First-principles data

[r2SCAN] Ba3Ga4Sn2 (C2/m): mean distance from the Sn site to its 3 nearest neighbours = 2.698 Å